Computed values

* WMo2 [#164], +2.4% biaxial strain in the (0001) plane: PET-OMat-S (machine-learned potential) volume 16 Å3/atom
* B3 AlAs: GW (G₀W₀@PBEsol) calculated E_g 2.0 eV [expt.: band gap = 2.16 eV (298 K)]
* BSnN2Cl [#119]: DFT (PBEsol) density 4.790 g cm⁻³, average nearest-neighbour interatomic distance 1.784 angstrom, cell length a 3.859 angstrom, c lattice constant 8.985 angstrom, average nearest-neighbor distance at the 4-coordinate Sn site 2.125 angstrom
* SnGeO4 [#166]: DFT (r2SCAN) E_form -1.5 eV atom⁻¹
* 2H-CuInO2: r²SCAN+D4 E_form -1.4 eV atom⁻¹
* SnGe2Te3 [P-3m1]: DFT (r2SCAN) volume 28 Å3/atom
* Al6PAs5 [#6], -1.5% biaxial strain in the (001) plane: DFT (PBE) hole eff. mass (directional harmonic avg.) 0.266 m_e
* LaYNb2O8 [C2], -1% uniaxial strain along [010]: r²SCAN+rVV10 volume 13 Å3/atom